* hydroxylated (101) surface of α-cristobalite SiO2, 4.9 OH nm⁻², all single silanols, reaction O-VO(OiPr)2* + H2O → O-V(OH)2(OiPr)2* (addition across a double bond; following O-H* + VO(OiPr)3 → O-VO(OiPr)2* + iPrOH; the grafted V is bonded to one O of the surface), 1.63 nm² surface cell: transition-state theory on r2SCAN+rVV10 (remark: not checked against measurements; a higher saddle may lie on the way) log10[k(300 °C)/s⁻¹], starting from the adsorbed state 4.0, log10[k(400 °C)/s⁻¹], starting from the adsorbed state 5.1